First-principles data

H-terminated Si(110) (apart from the reaction site), band of the Ge-Cl stretch of Cl bonded to Ge (mixed with the motion of the slab's own bonds; one mode per cell) at the reacting site after the step SiH2Cl2(g) → SiH2Cl* + Cl* (at two bonded surface atoms (bare Ge and bare Ge)), 1.3 nm² cell by rev-vdW-DF2 (remark: the product may have lower forms; less sure, as it couples to atoms that were held) -> harmonic frequency 347 cm-1
OH-terminated α-cristobalite SiO<sub>2</sub>(101) with 4.9 single Si-OH groups per nm², gain peak (mostly the antisymmetric Si-O stretch of O bonded to two Si) in the infrared difference spectrum (after less before, reacting groups only, field normal to the surface, 20 cm-1 line width) of the step O-H* + SiMe2(NMe2)2 → O-SiMe2(NMe2)* + HNMe2, 1.6 nm² cell by r²SCAN+rVV10 (remark: such values missed their lab check in r2SCAN+rVV10; the product may have lower forms) -> harmonic frequency 1108 cm-1
β-Si<sub>3</sub>N<sub>4</sub>, Mg<sub>Si</sub>-C<sub>Si</sub>, charge -2, C1 symmetry, local vibrational mode: the 2nd highest of 3 found about its light atoms by HSE06 at r²SCAN's lattice (remark: further local modes may be missing) -> harmonic vibrational frequency 1219 cm-1